Calculated properties

B on C's site at the C core of the Lomer edge dislocation in SiC (F-43m) (Burgers vector 1/2⟨110⟩, line along ⟨110⟩, glide plane (001), core structure: 5/7 ring, one defect per 12.3 Å of line) was studied in DFT-r2SCAN (remark: not checked against measurements; the crystal between the cell's cores is strongly sheared), where its transition level above the bulk valence band (+1/0, at the core) equals 0.49 eV, its transition level above the bulk valence band (0/-1, at the core) equals 0.87 eV, its transition level above the bulk valence band (+1/0, in the bulk) equals 0.03 eV and its transition level above the bulk valence band (0/-1, in the bulk) equals 0.42 eV.
Within r²SCAN with a full core hole, an O atom (of a hydroxyl; neighbours Ga at 2.05 Å (which has 6 O), In at 2.26 Å (5 O), In at 2.54 Å (5 O); H at 0.984 Å; 0.98 Å from the defect) at interstitial H (charge +1; as a hydroxyl; nearest metals Ga at 2.4 Å, In at 2.6 Å, Zn at 2.6 Å, Ga at 2.8 Å and In at 3.1 Å) in amorphous In-Ga-Zn oxide (In:Ga:Zn = 3:2:1) (1 eV broadening, energy scale calibrated to ZnO's measured peak) (remark: not checked against measurements; a learned potential made the glass) is found to have a peak cross-section of the O K-edge absorption (1st of 3 peaks) of 1.08 Mb, a peak cross-section of the O K-edge absorption (2nd of 3 peaks) of 1.06 Mb and a peak cross-section of the O K-edge absorption (3rd of 3 peaks) of 0.98 Mb.
Within transition-state theory on RPBE//r²SCAN+rVV10, the reaction GeH3* → GeH2* + H* (decomposition of an adsorbed fragment; the group's H moves to a surface Si atom that is two bonds from its site) at the two atoms of one dimer (Si-GeH3 and Si-H) on otherwise clean Si(001)-2×1, with one Ge atom just under the site (2.36 nm² cell) (remark: r2SCAN+rVV10 missed its lab check on barriers; a lower path may exist; may be too high, as neighbouring dimers tilt alike at a saddle) is found to have a log10 of the rate constant of crossing the barrier in s⁻¹ (400 °C) of 6.1, a log10 of the rate constant of crossing the barrier in s⁻¹ (600 °C) of 7.5, a log10 of the rate constant of crossing the barrier in s⁻¹ (800 °C) of 8.3 and a log10 of the rate constant of crossing the barrier in s⁻¹ (1000 °C) of 8.9.
An O atom (bonded to 2 Ga and 2 Zn; 2.47 Å from the defect) (the higher in coupling of 2 such) at an O vacancy with one H 2.5 Å away (charge -1; as H on metal; the missing O was bonded to 2 Ga and 2 Zn; the metals nearest to the vacant site are Zn at 1.6 Å, Ga at 2.1 Å, Ga at 2.2 Å, Zn at 2.4 Å and Ga at 3.6 Å) in amorphous gallium zinc oxide with an atomic Ga:Zn ratio of 2:1 was studied in DFT-r2SCAN (remark: such values missed their lab check; a learned potential made the glass; metals trap two of the electrons), where its quadrupole coupling C_Q of ¹⁷O equals -2.63 MHz and its field-gradient asymmetry η equals 0.22.
Within ωB97M-V/SMD//B3LYP-D4, the aqueous cleavage of the Si-Si bond of SiH(OH)-SiH2 in the ring SiH(OH)(SiH2)5 (a cluster model of amorphous silicon) by HF2⁻ (3 further explicit waters, etchant at 1 mol/L, associative path) (remark: this method missed its lab check) is found to have an electronic energy of the reactant complex relative to the separated reactants of -40.2 kJ/mol, an electronic energy of the first transition state relative to the separated reactants (Si-F forms and 2 H transfers) of -9.5 kJ/mol, an electronic energy of the first intermediate relative to the separated reactants (adduct) of -28.7 kJ/mol, an electronic energy of the second transition state relative to the separated reactants (Si-Si breaks) of -9.3 kJ/mol, an electronic energy of the second intermediate relative to the separated reactants (with the bond broken and a new group on the center) of -15.2 kJ/mol and an electronic energy of the third transition state relative to the separated reactants (3 H transfers) of 2.1 kJ/mol.
Dissolved Fe in ZrC (Fm-3m) (rich limits set by the pure elements or spontaneous vacancies, ignoring other compounds) was studied in DFT-r2SCAN (remark: this method missed its lab check), where its equilibrium activation energy of diffusion by C vacancies, from its most stable site (Zr-rich) equals 2.21 eV and its equilibrium activation energy of diffusion by C vacancies, from its most stable site (C-rich) equals 5.60 eV.
Within r²SCAN+rVV10 with HSE06 band edges, Pt on Al's site in AlSb (F-43m) (remark: such peaks were too low in GaN) is found to have an emission peak if radiative (electron capture at charge 0) of 0.77 eV.
Within binary-encounter-Bethe (BEB) theory on G0W0 levels//ωB97X-D3(BJ), gaseous InO2 (name: indium dioxide) (remark: not checked against measurements) is found to have an electron-impact ionization rate coefficient (Maxwellian electrons, kT = 2 eV) of 2.1e-16 m³/s, an electron-impact ionization rate coefficient (Maxwellian electrons, kT = 3 eV) of 1.6e-15 m³/s, an electron-impact ionization rate coefficient (Maxwellian electrons, kT = 5 eV) of 1e-14 m³/s and an electron-impact ionization rate coefficient (Maxwellian electrons, kT = 10 eV) of 5e-14 m³/s.
Within rev-vdW-DF2//r²SCAN+rVV10, the reaction Ga(NMe3)* + NMe3(g) → Ga(NMe3)2* at a top Ga atom (originally bonded to 5 F) on fivefold site on the (01-12) surface of GaF3 (2.01 nm² cell) (remark: not checked against measurements; a state may be metastable) is found to have a reaction energy of the ligand's uptake of 0.55 eV.
Ir on Ge's site in diamond-cubic Ge (Fd-3m) (neutral, 1 unpaired electron) was studied in PBEsol (partly with r²SCAN force constants) + T-matrix (remark: not checked against measurements; leaves out scattering by the defect's spin or reorientation; from a small supercell, whose images affect the defect strongly; the host's gap nearly or wholly closes in this functional; sensitive to a small gap between the defect's levels), where its lowest resonant phonon-scattering frequency (sharp or broad, from the scattering phase shifts) equals 1.5 THz.
Within DFT-HSE06, Au on Ga's site in InGaZnO4 (P2/m) (Ga and Zn ordered in rows, charge -1, spin 1/2, about Cs symmetry, nucleus: Ga with 5 O at 1.91 to 1.97 Å, 3.12 Å from the atom with the most spin) is found to have a quadrupole coupling eQVzz/h of ⁶⁹Ga of -15.0 MHz, a field-gradient asymmetry η of 0.69, a net spin on the atom (in its Voronoi cell) of -0.001 electrons and a net s spin on the atom (in its PAW sphere) of -0.001 electrons.
An ordered monolayer of the carboxylic acid C5H10O2 (R-COOH → RCOO* + ½ H2, R = butyl) on clean (100) facet of TiC (3.57 molecules per nm², 1 per cell) was studied in BEEF-vdW on rev-vdW-DF2 geometries (remark: not checked against measurements), where its reaction energy per molecule (from the uncoated surface and the gas, negative if favourable) equals -1.04 eV and its work function of the uncoated surface equals 4.65 eV.
Interstitial Fe in CuAu-ordered GaAlAs2 (P-4m2) (an ordered alloy) was studied in r²SCAN with HSE06 band edges (remark: a lower state may be missing), where its zero phonon line (hole capture at charge 0) equals 1.16 eV, its relaxation energy (hole capture at charge 0) equals 0.25 eV, its mean phonon energy (hole capture at charge 0) equals 26 meV, its lower bound on the Huang Rhys factor (hole capture at charge 0) equals 9.8, its classical barrier to nonradiative capture (hole capture at charge 0) equals 0.82 eV and its emission width at 300 K (hole capture at charge 0) equals 0.28 eV.
O at a vacancy of Ir near Ir on Al's site in IrAl (Pm-3m) was studied in r²SCAN + defect scattering theory (remark: not checked against measurements; spin-orbit coupling would change it), where its residual resistivity in the dilute limit equals 111 μΩ cm per at.%.
The N-Sn pair (N_O–Sn_Hf) in monoclinic HfO2 (charge +2, at a 3-fold site of O, C1 symmetry) was studied in PBEsol at r²SCAN's lattice, where its bond length N-O (at the defect) equals 1.391 Å.
Within G0W0@ωB97X-D3(BJ)//ωB97X-D3(BJ), gaseous B(CO) (name: carbonylboron) (remark: not checked against measurements) is found to have a binding energy of occupied level 1 (counted from the highest, with levels of like energy grouped) of 9.9 eV, a binding energy of occupied level 2 (counted from the highest, with levels of like energy grouped) of 12.4 eV, a binding energy of occupied level 3 (counted from the highest, with levels of like energy grouped) of 15.2 eV, a binding energy of occupied level 4 (counted from the highest, with levels of like energy grouped) of 16.4 eV, a binding energy of occupied level 5 (counted from the highest, with levels of like energy grouped) of 17.3 eV and a binding energy of occupied level 6 (counted from the highest, with levels of like energy grouped) of 18.1 eV.
Within rev-vdW-DF2, AlH3(N(CH3)3) adsorbed on Al/Rh-terminated RhAl(110) precovered with 5.9 Cl per nm² (1.01 nm² cell) (remark: the layer rearranges into a higher form than its reference, and a lower one may exist) is found to have a net Bader charge on the adsorbate of 0.62 e, a work function change on adsorption of -1.63 eV and a highest harmonic wavenumber of the adsorbate of 3049 cm-1.
layered hexagonal (held flat) AlN with Li on 4.17% of the cation sites and P on 4.17% of the cation sites (stress-free, one quasi-random Al44Li2P2N48 cell) was studied in r²SCAN+rVV10, where its volume per cation site equals 19.27 Å³ and its c/a ratio equals 1.258.
Within RPBE//r²SCAN+rVV10, the reaction Hf(OCH3)3* + F* → Hf vacancy + HfF(OCH3)3(g) at a top Hf atom (originally bonded to 6 F; already out on the surface, 6.3 Å from its lattice site) on HfO2(-111) (monoclinic, fluorinated surface, 18.3 F/nm²) (in a rebuilt form of the surface, 1.31 nm² cell) (remark: not checked against measurements; includes a rearrangement of the surface; the surface has many rebuilt forms, and lower ones may exist; the surface is metastable, as it has a lower form) is found to have a desorption energy of the etch product of -0.20 eV.
An O atom (bonded to 2 In, 1 Ga and 1 Zn; to 1 In, 1 Ga and 1 Zn without the defect; 3.80 Å from the defect) at interstitial H (charge -1; as a hydroxyl; nearest metals Zn at 2.4 Å, In at 2.6 Å, In at 2.7 Å, Ga at 2.9 Å and Zn at 2.9 Å) in amorphous mixed oxide of indium, gallium and zinc in the atomic proportions 1:1:2 was studied in HSE06 on r²SCAN geometries (remark: such values missed their lab check; a learned potential made the glass; it may ionize in a larger cell; metals trap two of the electrons, and in HSE06 such forms are almost never as stable as charge +1; includes a lasting rearrangement of the glass), where its quadrupole coupling C_Q of ¹⁷O equals 3.07 MHz.
The Be-Ti pair (Be_Al–Ti_Al) in w-AlN (charge -1, spin 1/2, about Cs symmetry, nucleus: Al with 4 N at 1.87 to 1.92 Å, 3.26 Å from the atom with the most spin, mean of 2 alike) was studied in DFT-HSE06, where its net spin on the atom (in its Voronoi cell) equals 0.005 electrons, its net s spin on the atom (in its PAW sphere) equals 0.001 electrons, its net p spin on the atom (in its PAW sphere) equals 0.002 electrons and its net d spin on the atom (in its PAW sphere) equals 0.001 electrons.
a vdW bilayer of Ga2Te3 with α-In2Se3-type layers stacked AcBbA BcCaB and their four-coordinate sides in contact (sites lettered from the bottom, anions in capitals) was studied in DFT (LDA) (remark: not checked against measurements; rough, as the gap is nearly or fully closed; a layer's own planes slip at some shifts, so it may keep its form only by symmetry; a negative gap means that bands overlap), where its computed band gap equals 0.00 eV.
A C atom (in CH3Al; bonded to 3 H and Al) of the adsorbed product of the step AlMe2* → AlMe* + Me* (earlier: AlMe3 monomer dissociates at its bond to Me) on bare Ta(110) (coverage 0.81 per nm²) was studied in r²SCAN on r²SCAN+rVV10 geometries (remark: the product may have lower forms; a charge-transfer final state, so the main line may lie higher), where its Bader charge of C (with the core hole, counting its charge) equals -1.38 e and its adsorbate's gain of Bader electrons with the core hole (which overstates the charge transfer) equals 0.92.
Within LAK with a full core hole on r²SCAN geometries, an O atom (neighbours Ga at 1.91 Å (which has 4 O), Ga at 1.92 Å (4 O), Zn at 1.98 Å (4 O), Zn at 2.25 Å (4 O)) in amorphous gallium zinc oxide with an atomic Ga:Zn ratio of 1:1 (defect-free, quenched sample 2, 1 eV broadening, energy scale calibrated to ZnO's measured peak) (remark: such values missed their lab check; a learned potential made the glass) is found to have an onset of the O K-edge absorption (where the cross-section reaches 0.25 Mb) of 533.05 eV, a centroid of the O K-edge absorption (over 528 to 548 eV) of 538.57 eV, a peak energy of the O K-edge absorption (1st of 2 peaks) of 534.9 eV and a peak energy of the O K-edge absorption (2nd of 2 peaks) of 546.5 eV.
Within DFT-PBEsol, AlN:Be,Ti (16.7 and 16.7 cat%, respectively), layered hexagonal structure with the layers fixed flat (stress-free, one quasi-random Al32Be8Ti8N48 cell) (remark: not checked against measurements) is found to have a lattice constant a of 3.270 Å and a lattice constant c of 4.194 Å.
Within r²SCAN+rVV10//rev-vdW-DF2, the reaction Pt(CH3)2(CO)2(g) + 2 H2O(g) → Pt(s) + 4 CO(g) + 5 H2(g) (remark: this method missed its lab check, putting depositions too far uphill) is found to have an electronic reaction energy of 5.28 eV, a reaction free energy with each gas at 1 bar (200 °C) of 0.68 eV, a reaction free energy with each gas at 1 bar (300 °C) of -0.05 eV and a reaction free energy with each gas at 1 bar (400 °C) of -0.79 eV.
Within DFT-r2SCAN, a Mn substitutional on Ni in Ni2Al3 (P-3m1) (rich limits set by the pure elements or spontaneous vacancies, ignoring other compounds) (remark: not checked against measurements) is found to have a solution energy (Ni-rich, Mn from bulk Mn) of 1.73 eV and a solution energy (Al-rich, Mn from bulk Mn) of 0.14 eV.
Within r²SCAN+rVV10, the reaction Si-H + NH3 → Si-NH2 + H2 of one molecule with one Si-H bond in silicon-rich hydrogenated amorphous silicon nitride (SiN:H) with 13% H (modelled as Si52N56H16) (at one 1.49 Å bond picked as typical, with the attacked Si bonded to 1 H, 2 N and 1 Si, and the leaving H to 1 Si) (remark: this method missed its lab check on reaction energies; the glass is a bond-switching model) is found to have a reaction energy (from the free gas and the empty glass, with the by-product removed to the gas, negative if favourable) of -0.60 eV.
Within RPBE, diffusion of the pair of substitutional Sb and a vacancy on Si sites in bulk C54 TiSi2 (remark: the same calculation in r2SCAN missed its lab check) is found to have a migration barrier of 0.90 eV.
Within LAK on r²SCAN geometries, Zn2SnO4 (P4122):Ti_Zn 6.25%, 1.5×10²¹ cm⁻³ (periodic array of neutral dopants, site beside 6 O, at the undoped r2SCAN lattice, site symmetry 2, no spin-orbit coupling) (remark: not checked against measurements) is found to have a mean energy of the lowest majority-spin Ti d level in the conduction band (above the valence band edge) of 2.90 eV, a bottom of the lowest majority-spin Ti d level in the conduction band (above the valence band edge) of 2.87 eV, a top of the lowest majority-spin Ti d level in the conduction band (above the valence band edge) of 2.94 eV, a filling of the lowest majority-spin Ti d level in the conduction band of 100 % and a share on Ti of the lowest majority-spin Ti d level in the conduction band of 85 %.
gaseous OsI (name: osmium monoiodide) was studied in G0W0@ωB97X-D3(BJ)//ωB97X-D3(BJ) (remark: not checked against measurements), where its binding energy of occupied level 7 (counted from the highest, with levels of like energy grouped) equals 10.2 eV, its binding energy of occupied level 8 (counted from the highest, with levels of like energy grouped) equals 10.4 eV, its binding energy of occupied level 9 (counted from the highest, with levels of like energy grouped) equals 10.9 eV, its binding energy of occupied level 10 (counted from the highest, with levels of like energy grouped) equals 11.1 eV, its binding energy of occupied level 11 (counted from the highest, with levels of like energy grouped) equals 11.3 eV and its binding energy of occupied level 12 (counted from the highest, with levels of like energy grouped) equals 11.7 eV.
Within r²SCAN with semicore states, an In atom (bonded to 6 O at 2.12 to 2.31 Å) in amorphous mixed oxide of indium, gallium and zinc in the atomic proportions 4:1:1 (defect-free, quenched sample 6) (remark: such values missed their lab check, which had only other elements; a learned potential made the glass) is found to have a quadrupole coupling C_Q of ¹¹⁵In of 141 MHz.